Computed values

compound & case & theory & remark & result \\
\hline
gas-phase dissociative electron attachment e⁻ + InH(OtBu) → InH + OtBu⁻ & - & r²SCAN-D4//ωB97X-D3(BJ) & not checked against measurements & minimum energy thermochemically required for the reaction at 0 K 0.30 eV \\
Si(100)-(2×1) with H-Si-Si-H surface dimers (one H per dimer atom) & reaction GeH4 → GeH3* + H* (opening one of the surface's Si-Si bonds), 10 Pa gas pressure, 1.18 nm² cell & transition-state theory on HSE06-D3(BJ)//r²SCAN+rVV10 & r2SCAN+rVV10 missed its lab check on sticking probabilities & Arrhenius activation energy of the reaction from the adsorbed state at 250 °C 2.24 eV; log10 of the rate constant from the adsorbed state in s⁻¹ at 250 °C -9.0; lg(k$_{rev}$/s⁻¹), T = 250 °C -10.0; log10 of the fraction of impinging molecules that react at 250 °C -21.4 \\